First-principles data

r2SCAN run on BaMg2O5Sr2 (C2/m) finished: reciprocal of the direction-averaged inverse hole effective mass = 1.002 m_e
r2SCAN run on AgCs2Se4Ta (Fddd) finished: reciprocal of the direction-averaged inverse hole effective mass = 1.432 m_e, Hill-averaged shear modulus GH = 6.78 GPa, modulus of elasticity (Hill average) = 17.63 GPa, maximum phonon frequency at Γ (simulation cell) = 282.3 cm^-1, Poisson's ratio from the Hill-averaged bulk and shear moduli = 0.300, longitudinal wave velocity of the polycrystalline aggregate = 2.184 km/s
PBEsol+D3+SOC run on LuSbBr6 (C2) finished: reciprocal of the direction-averaged inverse hole effective mass = 1.744 m_e
r2SCAN run on ordered BeSn0.5Ge0.5P2 (I-4) finished: reciprocal of the direction-averaged inverse hole effective mass = 0.253 m_e
MVS run on ordered GeS0.5Se1.5 (Cm) finished: reciprocal of the direction-averaged inverse hole effective mass = 1.606 m_e
r2SCAN run on ordered ZnSe0.75Te0.25 (P3m1) finished: reciprocal of the direction-averaged inverse hole effective mass = 0.312 m_e
r2SCAN+D3(BJ)-ATM run on Mg3Cd2ZnTe6 (P3m1) finished: reciprocal of the direction-averaged inverse hole effective mass = 0.397 m_e
LDA run on ordered NaTlSe2.5S0.5 (Cm) finished: reciprocal of the direction-averaged inverse hole effective mass = 0.532 m_e
PBEsol run on As5GaSc4 (Imm2) finished: reciprocal of the direction-averaged inverse hole effective mass = 1.155 m_e, Hill-averaged shear modulus GH = 7.14 GPa, modulus of elasticity (Hill average) = 20.60 GPa, Poisson's ratio from the Hill-averaged bulk and shear moduli = 0.442, longitudinal wave velocity of the polycrystalline aggregate = 4.209 km/s
PBEsol run on TiPtO4 (I41md) finished: reciprocal of the direction-averaged inverse hole effective mass = 1.372 m_e, Hill-averaged shear modulus GH = 80.94 GPa, modulus of elasticity (Hill average) = 218.6 GPa, elastic stiffness c11 = 459.8 GPa, elastic stiffness c12 = 35.13 GPa
AM05 run on Sr3CaS3O (Amm2) finished: reciprocal of the direction-averaged inverse hole effective mass = 0.797 m_e, energy of mixing ΔE_mix (reference states: Sr3CaO4 and Sr3CaS4, both in space group Cmmm) = 103.0 meV per atom
r2SCAN+D3(BJ) run on AgKSSeZn (P-1) finished: reciprocal of the direction-averaged inverse hole effective mass = 0.616 m_e
r2SCAN run on CdHfO4Zn (Amm2) (remark: doubtful) finished: reciprocal of the direction-averaged inverse hole effective mass = 1.729 m_e
r2SCAN+SOC run on Cd2HgTe6Zn3 (P3m1) finished: reciprocal of the direction-averaged inverse hole effective mass = 0.153 m_e
TASK run on AgAs2CdLa (P3m1) finished: reciprocal of the direction-averaged inverse hole effective mass = 0.243 m_e
PBEsol run on AtH2Na3 (I4/mmm) finished: reciprocal of the direction-averaged inverse hole effective mass = 0.998 m_e, Hill-averaged shear modulus GH = 9.85 GPa, modulus of elasticity (Hill average) = 25.29 GPa, elastic stiffness c11 = 31.70 GPa, elastic stiffness c12 = 25.87 GPa
r2SCAN run on GaIO6Pb (P312) finished: reciprocal of the direction-averaged inverse hole effective mass = 0.651 m_e
r2SCAN+rVV10 run on ordered CdMnSe0.5Te1.5 (P3m1) (remark: not the ground state) finished: reciprocal of the direction-averaged inverse hole effective mass = 0.283 m_e, largest local magnetic moment (spin contribution) = 4.567 μ_B
r2SCAN run on SrCa5S2Se4 (C2/m) finished: reciprocal of the direction-averaged inverse hole effective mass = 0.494 m_e, maximum phonon frequency at Γ (simulation cell) = 250.2 cm^-1, energy of mixing ΔE_mix (reference states: Sr3SSe2 and Ca3SSe2, both in space group Immm) = 8.917 meV per atom
MGGAC run on AuClCs4I2 (P2/m) (remark: doubtful) finished: reciprocal of the direction-averaged inverse hole effective mass = 2.227 m_e
mBJ run on AgAsCdS4 (I-4) finished: reciprocal of the direction-averaged inverse hole effective mass = 1.742 m_e
SCAN+rVV10 run on Al4PAs2Sb (P-42m) finished: reciprocal of the direction-averaged inverse hole effective mass = 0.259 m_e
r2SCAN-L run on ordered CdS0.2Se0.8 (R3m) finished: reciprocal of the direction-averaged inverse hole effective mass = 0.252 m_e
HISS run on ordered Mo0.75W0.25O3 (Pm) (remark: doubtful) finished: reciprocal of the direction-averaged inverse hole effective mass = 1.328 m_e